At the r2SCAN+rVV10 level, a surface Mo atom (bonded to 10 Mo, and to F of the adsorbate; 0.1 Å above the adsorbate-free surface's top heavy atom) beside intact adsorbed SiMe3F on adsorbate-free Mo(110) (θ = 0.89 nm⁻²) (remark: at best metastable, as a reacted form is lower) shows a shortest Mo–Mo bond length of 2.70 Å, a maximum Mo–Mo bond length of 3.16 Å and a distance from surface Mo to the bonded F atom of the adsorbate of 2.33 Å.